Computed values

- hydroxylated (101) surface of α-cristobalite SiO$_2$, 4.9 OH nm⁻², all single silanols, reaction O-WCl4* + H2S → O-WCl3(SH)* + HCl (co-reactant's ligand exchange; following O-H* + WCl5 → O-WCl4* + HCl; the grafted W is bonded to one O and one OH of the surface), in-plane supercell area 1.63 nm²: HSE06-D3(BJ)//r2SCAN+rVV10 (remark: not checked against measurements) reactant adsorption energy (negative if bound) -0.97 eV, energy of the separated products relative to the separated reactants -0.11 eV, reaction energy for the lowest-energy site found, between separated reactants and separated products -0.24 eV, E$_{rxn}$ with the gaseous product still adsorbed, relative to the separated reactants -0.22 eV, energy of desorption of the gaseous product 0.11 eV